Simulation summary

α-cristobalite SiO₂(101) surface with 4.9 Si-CH₃ groups per nm², O atom (in N2O; bonded to N, and to Si of the surface) of reacted N2O (turned into CH3N2O (with CH3 from the slab, on Si)), surface coverage 0.61 nm⁻²; r2SCAN ΔSCF on r2SCAN+rVV10 geometries (remark: its lab check passed, but had no case like this; other products may be lower); O 1s core-level binding energy (CLBE, from the surface's pre-adsorption vacuum level, aligned to one measured peak): 536.95 eV; O 1s BE shift from the substrate signal: 0.13 eV; O 1s initial-state shift vs. the substrate line: 0.90 eV; screening component of the substrate-referenced oxygen 1s binding-energy shift: -0.77 eV